First-principles data

Task: estimate the r²SCAN result for Te segregated at the Σ9 (221)[1-10] symmetric tilt grain boundary in fcc Ag (one solute atom per 0.76 nm²) (remark: not checked against measurements).
Answer: energy change on moving the solute from a substitutional site in bulk Ag to its most stable site on either fracture surface -1.70 eV